r2SCAN gives an O atom (neighbours Zn at 2.02 Å (which has 3 O), Zn at 2.03 Å (5 O), In at 2.06 Å (5 O), In at 2.15 Å (5 O); 2.67 Å from the defect) at an O vacancy (charge 0; the missing O was bonded to 3 In and 1 Zn; nearest metals Zn at 1.8 Å, In at 2.0 Å, In at 2.5 Å, In at 2.7 Å and Zn at 2.8 Å) in amorphous In-Zn oxide (In:Zn = 1:1) (remark: such values missed their lab check; a learned potential made the glass) a ¹⁷O C_Q of -2.59 MHz and an asymmetry parameter η of the electric field gradient tensor of 0.83.

HISS predicts that amorphous indium zinc oxide (In:Zn = 1:2 in atomic ratio) with interstitial oxygen (at a site where it rests at charge 0 as a peroxide ion, with O bonded to Zn at 1.99 Å, In at 2.13 Å, Zn at 2.45 Å, and O bonded to Zn at 2.08 Å, In at 2.30 Å, In at 2.31 Å, Fermi level at the conduction band minimum, against ½O2) (remark: a learned potential made the glass; not checked against measurements, and a related check on crystals missed; one site in one model; includes a lasting rearrangement of the glass) has a charged-state formation energy (q = -2) of -1.84 eV.